First-principles data

| Compound | Symmetry | Theory | Result | experiment |
|---|---|---|---|---|
| UCm2N4 | Pbam | r2SCAN | electron density of states mass 6.1 m_e; effective density of conduction states at 300 K 3.8e+20 per cm³; distance to the next conduction band of its spin 0.00 eV; hole mass 1.6 m_e; hole density of states mass 2.0 m_e; effective density of valence states at 300 K 7.4e+19 per cm³ | - |
| LiBaYS3 | Cmcm | r2SCAN | electron density of states mass 0.54 m_e; effective density of conduction states at 300 K 9.9e+18 per cm³; distance to the next conduction band 0.64 eV; hole mass 1.1 m_e; hole density of states mass 1.5 m_e; effective density of valence states at 300 K 4.8e+19 per cm³ | - |
| PaSrRb2S4 | P2/m | r2SCAN+rVV10 | electron density of states mass 2.3 m_e; effective density of conduction states at 300 K 9e+19 per cm³; distance to the next conduction band of its spin 0.02 eV; distance to the conduction bottom of the other spin 0.22 eV; hole mass 22 m_e; hole density of states mass 8.0 m_e | - |
| OsLiCsCl6 | P312 | r2SCAN+rVV10 | electron density of states mass 6.2 m_e; effective density of conduction states at 300 K 3.9e+20 per cm³; distance to the next conduction band of its spin 0.01 eV; distance to the conduction bottom of the other spin 1.93 eV; hole mass 11 m_e; hole density of states mass 7.1 m_e | - |
| NpNa2GeO6 | P42/m | r2SCAN | electron density of states mass 3.3 m_e; effective density of conduction states at 300 K 1.5e+20 per cm³; distance to the next conduction band of its spin 0.05 eV; distance to the conduction bottom of the other spin 0.07 eV; hole density of states mass 32 m_e; effective density of valence states at 300 K 4.6e+21 per cm³ | - |
| 6H-ZnS | P63mc | r2SCAN | electron density of states mass 0.20 m_e; effective density of conduction states at 300 K 2.3e+18 per cm³; distance to the next conduction band 0.76 eV; hole mass 1.1 m_e; hole density of states mass 1.8 m_e; effective density of valence states at 300 K 6.2e+19 per cm³ | ZnS (phase not stated): hole mass 0.57 m_e (weighted average) |
| lanthanum silver oxysulfide | P4bm | r2SCAN | electron density of states mass 0.43 m_e; effective density of conduction states at 300 K 7e+18 per cm³; distance to the next conduction band 0.66 eV; hole mass 0.89 m_e; hole density of states mass 1.8 m_e; effective density of valence states at 300 K 5.9e+19 per cm³ | - |
| Bi2Ca2Se5 | P-3m1 | r2SCAN+rVV10 | electron density of states mass 0.32 m_e; effective density of conduction states at 300 K 4.6e+18 per cm³; distance to the next conduction band 0.11 eV; hole mass 0.79 m_e; hole density of states mass 0.69 m_e; effective density of valence states at 300 K 1.4e+19 per cm³ | - |
| KScS2O8 | C2/m | r2SCAN | electron density of states mass 6.6 m_e; effective density of conduction states at 300 K 4.2e+20 per cm³; distance to the next conduction band 0.17 eV; hole mass 3.9 m_e; hole density of states mass 8.0 m_e; effective density of valence states at 300 K 5.7e+20 per cm³ | - |
| MoTaCa2O6 | C2/m | r2SCAN+U | electron density of states mass 2.0 m_e; effective density of conduction states at 300 K 7e+19 per cm³; distance to the next conduction band of its spin 0.08 eV; hole mass 4.2 m_e; hole density of states mass 6.2 m_e; effective density of valence states at 300 K 3.9e+20 per cm³ | - |
| MnNa2GeCl6 | R3 | r2SCAN+U | electron density of states mass 4.8 m_e; effective density of conduction states at 300 K 2.6e+20 per cm³; distance to the next conduction band of its spin 0.11 eV; hole mass 2.4 m_e; hole density of states mass 2.4 m_e; effective density of valence states at 300 K 9.3e+19 per cm³ | - |
| bixbyite aluminum(III) oxide | Ia-3 | r2SCAN | electron density of states mass 0.40 m_e; effective density of conduction states at 300 K 6.4e+18 per cm³; distance to the next conduction band 3.06 eV; hole mass 8.8 m_e; hole density of states mass 29 m_e; effective density of valence states at 300 K 4e+21 per cm³ | - |
| NpAcCe2O8 | Pmmm | r2SCAN | electron density of states mass 5.0 m_e; effective density of conduction states at 300 K 2.8e+20 per cm³; distance to the next conduction band of its spin 0.00 eV; hole mass 31 m_e; hole density of states mass 16 m_e; effective density of valence states at 300 K 1.6e+21 per cm³ | - |
| CH8CuN2O5P2 | C2/c | r2SCAN+rVV10 | electron density of states mass 11 m_e; effective density of conduction states at 300 K 8.7e+20 per cm³; distance to the next conduction band of its spin 0.00 eV; distance to the conduction bottom of the other spin 2.99 eV; hole mass 3.7 m_e; hole density of states mass 4.3 m_e | - |
| C2H6N2O2 | P21/c | r2SCAN+rVV10 | electron density of states mass 2.5 m_e; effective density of conduction states at 300 K 9.7e+19 per cm³; distance to the next conduction band 0.15 eV; hole mass 4.2 m_e; hole density of states mass 4.8 m_e; effective density of valence states at 300 K 2.6e+20 per cm³ | - |
| SnPb5Se6 | C2/m | r2SCAN+rVV10 | electron density of states mass 0.32 m_e; effective density of conduction states at 300 K 4.5e+18 per cm³; distance to the next conduction band 0.86 eV; hole mass 0.13 m_e; hole density of states mass 0.16 m_e; effective density of valence states at 300 K 1.6e+18 per cm³ | - |